## LaPt₂Sb₂ (P4/nmm, #129)
r2SCAN meta-GGA results
absorptive part ε2 of the interband dielectric function averaged from 800 to 2500 nm: 32

## LaAu₂ZnAl₂ (P3̄m1, #164)
r2SCAN meta-GGA results
real part ε1 of the complex permittivity for 633 nm light: -4.7
Im(ε) at 633 nm: 20

## WPd4 (R-3m)
r2SCAN meta-GGA results
main component Vzz of the EFG tensor at W: 7.39 ×10²¹ V/m²
electric field gradient asymmetry η at the tungsten nucleus: 0.00

## Tl₂CdI₂Cl₂ (I4/mmm, #139)
HSE06 hybrid DFT results
calculated Eg: 2.94 eV

## Tl₄Ta₂S₁₁ (P1̄, #2)
r2SCAN+rVV10 results
E_hull: 0.0 meV atom⁻¹
cohesive energy: 4.19 eV/atom
ρ: 5.88 g/cm^3
ΔEf with SOC: -0.629 eV/atom

## Mo3Co3N (Fd-3m)
r2SCAN meta-GGA results
average Bader charge of Mo: 0.75 e
average Bader charge of Co: -0.23 e
average Bader charge of N: -1.56 e

## Li₂Ba₂AsP (P6̄m2, #187)
r2SCAN + spin-orbit coupling results
valence-band spin-orbit splitting ΔSO: 0.19 eV
valence-band spin splitting Δv: 0.00 meV
CB spin splitting: 0.00 meV

## MnNi2InN (P4/mmm)
r2SCAN meta-GGA results
3d orbital population per Mn atom (occupied states): 5.6
EF-referenced center of mass of the occupied Mn 3d partial DOS: -3.16 eV
3d orbital population per Ni atom (occupied states): 8.8
EF-referenced center of mass of the occupied Ni 3d partial DOS: -2.05 eV
5s orbital population per In atom (occupied states): 1.3
EF-referenced center of mass of the occupied In 5s partial DOS: -7.13 eV

## ordered Sn₀.₇₅Ge₀.₂₅Te (R3m, #160)
r2SCAN+rVV10 results
B: 36.1 GPa

## Sc₂IrAuGa₄ (Amm2, #38)
r2SCAN meta-GGA results
shortest Ir–Ga bond length: 2.54 Å
shortest Ga–Ga bond length: 2.58 Å
shortest Au–Ga bond length: 2.60 Å
shortest Sc–Ir bond length: 2.80 Å
shortest Sc–Au bond length: 2.83 Å

## Ba₃Pd₇Sn₂ (R3̄m, #166)
r2SCAN meta-GGA results
(ρλ)_max (worst transport axis): 33.1 ×10⁻¹⁶ Ω m²

## V₂Pd₃ (I4/mmm, #139)
r2SCAN meta-GGA results
ΘCW: -783 K

## NbNi9Si2 (P4/mmm)
r2SCAN meta-GGA results
calculated Eg: 0.00 eV

## Ag₄ZnCl₆ (Cc, #9)
r2SCAN+rVV10 results
atomic volume: 23.4 Å³ per atom

## Cs₅P₂I₂ (Cmce, #64)
r2SCAN+rVV10 results
average atomic basin volume of cesium from Bader analysis: 39.8 Å3
average atomic basin volume of phosphorus from Bader analysis: 39.9 Å3
average atomic basin volume of iodine from Bader analysis: 57.9 Å3

## K2CuP3S9 (P21/c)
r2SCAN+rVV10 results
main component Vzz of the EFG tensor at Cu: 3.40 ×10²¹ V/m²
electric field gradient asymmetry η at the copper nucleus: 0.60
magnitude of e²qQ/h at the Cu site: 18.1 MHz
highest zero-field quadrupole resonance frequency of the Cu nuclei: 9.59 MHz

## α-AgGaO2 (R-3m)
r2SCAN shifted to the HSE06 gap results
calculated excess of the optical onset over the energy gap: 2.00 eV
direct absorption onset at α = 10 μm⁻¹: 4.51 eV
direct-transition absorption coefficient α(589 nm): 0.00 per μm
maximum theoretical PV efficiency for a 0.5-micrometer-thick absorber (direct absorption only): 0.2 %

## Ta5Rh4Pd (P4/mmm)
r2SCAN meta-GGA results
elastic modulus c11: 401 GPa
elastic modulus c12: 149 GPa
elastic modulus c13: 181 GPa
elastic modulus c33: 405 GPa
elastic modulus c44: 116 GPa
elastic modulus c66: 30.2 GPa

## MgInGa₄ (F4̄3m, #216)
r2SCAN meta-GGA results
5s orbital population per In atom (occupied states): 1.4
EF-referenced center of mass of the occupied In 5s partial DOS: -4.12 eV
5p orbital population per In atom (occupied states): 1.7
EF-referenced center of mass of the occupied In 5p partial DOS: -3.95 eV
4s orbital population per Ga atom (occupied states): 1.2
EF-referenced center of mass of the occupied Ga 4s partial DOS: -5.57 eV

## C₁₃H₁₄CdCl₂N₂ (P2/c, #13)
r2SCAN+rVV10 results
electron effective mass m* (in-plane): 1.2 m0
me* (DOS): 2.3 m0
effective DOS Nc (T = 300 K): 8.7e+19 cm⁻³
gap to the next-higher conduction band: 0.00 eV
mh*: 1.8 m0
effective mass of holes within the layers: 1.2 m0

## ordered BaTe₀.₇₅Se₀.₂₅ (Cmmm, #65)
r2SCAN+rVV10 results
atomic volume: 41.4 Å³ per atom

## Zr₄GaC₂P (P6̄m2, #187)
r2SCAN meta-GGA results
average Bader charge of Zr: 1.76 e
average Bader charge of Ga: -1.14 e
average Bader charge of C: -2.16 e
average Bader charge of P: -1.57 e

## Rb₂ThS₃ (C2/m, #12)
r2SCAN meta-GGA results
r²SCAN energy gap without spin-orbit interaction: 3.28 eV

## Ca₂Cu(Te₂O₄F₂)(TeO₃)₂ (P1̄, #2)
r2SCAN+U results
atomic volume: 16.4 Å³ per atom

## V₃Cr₃Ge₂ (R32, #155)
r2SCAN meta-GGA results
V magnetic moment: -0.53 μB
Cr magnetic moment: 0.83 μB

## Cs₂TiTe₂S (C2/m, #12)
r2SCAN+rVV10 results
magnitude of e²qQ/h at the S site: 2.03 MHz
highest zero-field quadrupole resonance frequency of the S nuclei: 1.13 MHz

## MgCuZn₃ (Cmcm, #63)
r2SCAN meta-GGA results
average atomic basin volume of magnesium from Bader analysis: 6.6 Å3
average atomic basin volume of copper from Bader analysis: 15.6 Å3
average atomic basin volume of zinc from Bader analysis: 18.2 Å3

## Ag₂AsOF₅ (Imm2, #44)
r2SCAN meta-GGA results
ΔHf: -1.62 eV/atom

## YRh2GaGe (I4mm)
r2SCAN meta-GGA results
plasma frequency: 4.89 eV
root-mean-square Fermi velocity: 6.74 ×10⁵ m/s
resistivity–mean free path product (ρλ): 14.5 ×10⁻¹⁶ Ω m²
smallest principal plasma frequency: 4.09 eV
largest principal value of ωp: 6.19 eV
product of bulk resistivity and mean free path (ρ0λ) along the optimal axis: 9.33 ×10⁻¹⁶ Ω m²

## C8H14N2O9 (P21)
r2SCAN+rVV10 shifted to the HSE06 gap results
direct absorption onset at α = 1 μm⁻¹: 6.27 eV
calculated excess of the optical onset over the energy gap: 0.14 eV
direct absorption onset at α = 10 μm⁻¹: 6.91 eV
direct-transition absorption coefficient α(589 nm): 0.00 per μm
maximum theoretical PV efficiency for a 0.5-micrometer-thick absorber (direct absorption only): 0.0 %

## SrSnTeSe (Pmm2, #25)
r2SCAN+rVV10 results
electron mass parallel to the c-axis: 0.23 m0
conduction-band effective mass along b: 0.34 m0
electron effective mass me* along the a direction: 0.44 m0

## Zr₅BN₄ (I4/m, #87)
r2SCAN meta-GGA results
absorption cross section per unit volume of a small sphere in water from 400 to 700 nm: 29 μm²/μm³
absorption cross section per unit volume of a small sphere in water from 700 to 1350 nm: 7.9 μm²/μm³